We ran PET-MAD-S 1.6 (machine-learned potential) on tetragonal CaSr2 in I4/mmm, No. 139 and found that its volume is 52.1 Å³/atom. When a sheet of ZrSSe in P2/m (1 layer) is calculated with r2SCAN+rVV10, the cleavage energy is 0.29 J/m2. When monoclinic MnTe2S6 in C2/m, No. 12 is calculated with PBEsol+DMFT, the largest lasting moment of a d shell in the paramagnet is 3.194 μB and the largest instantaneous moment of a d shell is 3.423 μB. We ran r2SCAN+D3(BJ)-ATM on the (010) face of monoclinic LaBa3O4 in C2/m, No. 12 (7.5 Å thick film) and found that its surface energy is 0.87 J/m2. When a neutral S antisite on the Sn site in monoclinic SnPdS4 in C2/m, No. 12 (relative to the pure elements, supercell of 36 atoms) is calculated with rVV10, the defect formation energy is 2.64 eV. When tetragonal MgLiBN2 in I-4m2, No. 119 is calculated with DFT (PBEsol), the energy of formation is -0.95 eV/atom. We ran r2SCAN meta-GGA on orthorhombic Fe2UCSi in Cmcm, No. 63 (remark: doubtful) and found that its density of states within about 0.4 eV of the Fermi level is 0.879 states/eV per atom, its spin polarisation near the Fermi level is 36.61 % and its largest spin moment on one atom is 1.665 μB. We ran r2SCAN meta-GGA on the (110) face of cubic MoVNb2 in Fm-3m, No. 225 (11.2 Å thick film) and found that its work function is 4.60 eV. When a neutral Al interstitial in TiAgAl3 in R3m (35-atom cell, from the pure elements) is calculated with DFT (PBEsol), the defect formation energy is 2.51 eV. When a neutral F-site vacancy (site 3 of 3) in a sheet of MgSb2F8 (33-site supercell) is calculated with r2SCAN+D3(BJ)-ATM (remark: doubtful), the electron affinity is 3.57 eV. We ran r2SCAN meta-GGA on the (11-20) face of trigonal Mo3V2Nb4 in P-3m1, No. 164 (6.7 Å thick film) (remark: doubtful) and found that its density of states within about 0.2 eV of the Fermi level is 1.235 states/eV per atom. We ran r2SCAN meta-GGA on a Ga dopant on a Sn site in orthorhombic SnMgPAs in I2_12_12_1, No. 24 (sublattice concentration 1/8) and found that its substitution energy is 0.42 eV. We ran r2SCAN meta-GGA on orthorhombic Al6Ni3Ti in Amm2, No. 38 and found that its density of states within about 0.4 eV of the Fermi level is 0.470 states/eV per atom. When the (100) face of tetragonal Sn2AgLa2 in P4/mbm, No. 127 (7.6 Å thick film) is calculated with HSE06 hybrid DFT, the work function is 2.71 eV. When a Pt dopant on a Li site (site 1 of 2) in rhombohedral MnMgLi2F6 in R3, No. 146 (sublattice concentration 1/8) is calculated with r2SCAN meta-GGA, the substitution energy is 8.51 eV. We ran r2SCAN+D3(BJ) on triclinic ordered InSe0.5S0.5 in P1, No. 1 and found that its volume is 25.4 Å³/atom. We ran r2SCAN meta-GGA on tetragonal Al4Pt4Sr3 in I-42m, No. 121 and found that its density of states within about 0.4 eV of the Fermi level is 0.422 states/eV per atom. We ran rVV10 on a Hg dopant on a Cd site (site 2 of 2) in tetragonal ordered Cd0.75Zn0.25S in P-4m2, No. 115 (sublattice concentration 1/12) (remark: doubtful: it includes the strain energy of another functional's geometry) and found that its substitution energy is 1.15 eV. When a neutral Hf-site vacancy in tetragonal ordered Hf0.2Ti0.8C in I4/m, No. 87 (relative to the pure elements, supercell of 40 atoms) is calculated with r2SCAN meta-GGA, the defect formation energy is 9.27 eV. We ran r2SCAN+SOC on the (110) surface of CuSnSb in F-43m (11.4 Å film) and found that its work function is 4.41 eV. We ran r2SCAN+SOC on a neutral Sn-site vacancy in cubic Sn2Sc6O in Fm-3m, No. 225 (36-site supercell) and found that its density of states within about 0.4 eV of the Fermi level is 1.112 states/eV per atom. When a sheet of SnB2O3F2 in P31m (2 layers) is calculated with HSE06 hybrid DFT, the calculated smallest direct gap is 0.157 eV. When rhombohedral ZnMn2C in R3m, No. 160 is calculated with MACE-MPA-0 (machine-learned potential), the energy of formation is -0.12 eV/atom. We ran HSE06 hybrid DFT on a (10-10) slab of SnTi6Sb2 (around 12 Å in thickness, indices relative to the ordered structure's axes) and found that its density of states within about 0.2 eV of the Fermi level is 0.597 states/eV per atom.